hexagonal La2O3 (space group P-3m1), vacancy of O next to a vacancy of O, charge -2, spin 1, on the O site with 6 La at a mean 2.73 Å and the O site with 4 La at a mean 2.39 Å, about Cs symmetry, nucleus: La with 5 O at 2.35 to 2.88 Å, 3.81 Å from the atom with the most spin, mean of 2 alike / HSE06 (remark: hardly checked against measurements for such a metal; the orbital term is left out, and may be large; the isotropic part lacks core polarization) / principal ¹³⁹La hyperfine value (smallest in size) -5.65 MHz / principal ¹³⁹La hyperfine value (middle in size) 12.1 MHz / principal ¹³⁹La hyperfine value (largest in size) -20.1 MHz